DFT results

| Formula | Space group | System | Method | Remark | Result |
|---|---|---|---|---|---|
| Be_Mo substitutional defect in amorphous Mo₂C | - | mean across local environments, one per site | r²SCAN | not checked against measurements; a learned potential made the glass; sites were chosen for an easy hop of the host's atom | solute–vacancy binding energy for an adjacent Mo vacancy (positive = attraction) 0.01 eV; vacancy exchange barrier with a neighboring Mo vacancy 0.69 eV; vacancy-mechanism activation energy referenced to Mo self-diffusion, ΔE_m − E_b with E_b positive for attraction -0.18 eV |
| 4H-SiC | P63mc | Pd on Si's site, 4H polytype, charge +1, spin 1/2, on the hexagonal site of Si, about C3v symmetry, nucleus: Si with 4 C at 1.87 to 1.88 Å, 5.01 Å from the atom with the most spin, mean of 3 alike | r²SCAN on HSE06 geometries | the isotropic part lacks core polarization | A_iso(²⁹Si) -13.1 MHz; axial component b of the ²⁹Si hyperfine tensor (A∥ = a + 2b) -1.36 MHz |